DFT results

harmonic free energies on optB88-vdW//rev-vdW-DF2 run on platinum (111) substrate carrying an adsorbed layer of atomic fluorine, 1.29 nm² cell (remark: rough, and ignores reactions) finished: coverage in equilibrium with 10 Pa of F2 at 200 °C = 14.8 per nm², coverage in equilibrium with 10 Pa of F2 at 300 °C = 14.8 per nm², coverage in equilibrium with 10 Pa of F2 at 400 °C = 14.8 per nm²
harmonic free energies on rev-vdW-DF2 run on atomic H adlayer on the Sc/Si-terminated ScSi(010) surface (c < a < b), 1.16 nm² cell (remark: not checked against measurements; rough, and ignores reactions) finished: coverage in equilibrium with 10 Pa of H2 at 200 °C = 0.0 per nm², coverage in equilibrium with 10 Pa of H2 at 300 °C = 0.0 per nm², coverage in equilibrium with 10 Pa of H2 at 400 °C = 0.0 per nm²